Calculated properties

formula, case, functional, remark, mean 2D Young's modulus [N/m]
ScSbSeTe2, sheet, PBEsol, -, 61.99
ZnI2, sheet, MACE-MPA-0 (machine-learned potential), -, 15.24
TlF, 2D form, PBEsol, -, 14.36
WSeTe, sheet, WC, -, 108.4
InB3N2P2, sheet, GFN1-xTB (tight binding), -, 89.58
ZnSnSe2, 2D form, PBEsol, -, 49.62
YTeCl, 2D form, PBEsol, -, 34.69
UNI, 2D form, PBEsol, -, 136.9
ZrS2, sheet, GFN1-xTB (tight binding), -, 46.36
HfS2, 2D form, PBEsol, -, 80.19
SnHfTeS3, 2D form, r2SCAN, "doubtful: differences from other cells or methods may come from unequal k-meshes, smearings or other settings", 58.29
ZrNI, 2D form, MACE-MPA-0 (machine-learned potential), -, 106.9
In2ZnS4, 2D form, PBEsol, doubtful, 96.23